{"compound": "WC-type MoN(11-20)", "space_group": "P-6m2, #187", "system": "4.3 Å thick film", "method": "PET-OMat-S (machine-learned potential)", "surface energy [J/m2]": 1.9}
{"compound": "Pt6GaSn", "space_group": "P4/mmm", "system": "As substituting for Sn, 1 in 4", "method": "optB88-vdW", "remark": "doubtful: it includes the strain energy of another functional's geometry", "substitution energy [eV]": 1.3}
{"compound": "Cu-Zn compound CuZn", "space_group": "R-3m, #166", "method": "PBE", "density of states within about 0.2 eV of the Fermi level [states/eV per atom]": 0.272, "mean Fermi velocity [10⁵ m/s]": 11.51}
{"compound": "PdSeS(010)", "space_group": "P212121, #19", "system": "8.6 Å thick film", "method": "PBEsol", "mean distance to the nearest neighbour [Å]": 2.265, "distance between the film's outermost nuclei [Å]": 7.500, "shortest distance between two atoms [Å]": 2.210}
{"compound": "Mo2SSe3", "space_group": "C2/m", "system": "sheet, 2 layers", "method": "PBE0@PBE", "electron affinity [eV]": 3.2}
{"compound": "CuI", "space_group": "P3m1", "system": "sheet, 4 layers", "method": "LDA", "remark": "doubtful", "electron affinity [eV]": 3.5, "measured": "CuI (F-43m): electron affinity = 3 eV"}
{"compound": "lithium silver fluoride (LiAgF2)", "space_group": "P63/mmc, #194", "system": "(11-20) surface plane, 7.3 Å thick film", "method": "PBEsol", "theoretical band gap [eV]": 1.7}
{"compound": "Sc-Zn-Pb compound Sc2ZnPb", "space_group": "P4/mmm, #123", "system": "(110) surface plane, 9.8 Å thick film", "method": "LDA", "remark": "doubtful: it includes the strain energy of another functional's geometry", "surface energy [J/m2]": 1.2}
{"compound": "InGaBi2", "space_group": "P-4m2", "system": "(001) surface, 9.5 Å film", "method": "PBEsol", "remark": "doubtful: the k-mesh, or the interpolation on it, may be too coarse", "work function [eV]": 4.2}
{"compound": "LuInAsCl", "system": "neutral As on the In site in a sheet, supercell size: 36 atoms", "method": "PBE", "remark": "doubtful", "electron affinity [eV]": 3.3}
{"compound": "Ca-La-Pb compound Ca3La3Pb2", "space_group": "R-3m, #166", "system": "neutral vacant Pb site (site 2 of 2), supercell size: 32 atoms", "method": "PBEsol", "density of states within about 0.4 eV of the Fermi level [states/eV per atom]": 0.967}
{"compound": "W-Re compound W4Re", "space_group": "C2/m, #12", "method": "PBE", "shortest distance between two atoms [Å]": 2.717}